Calculated properties

1. PtPd$_{4}$Mn in P2/m, no. 10: r2SCAN meta-GGA 3d-projected electron count per Mn site in the occupied bands 5.4, band center ε_3d − E$_{F}$ of occupied Mn states -3.07 eV, 4d-projected electron count per Pd site in the occupied bands 9.3, band center ε_4d − E$_{F}$ of occupied Pd states -2.61 eV, 5d-projected electron count per Pt site in the occupied bands 9.0, band center ε_5d − E$_{F}$ of occupied Pt states -3.22 eV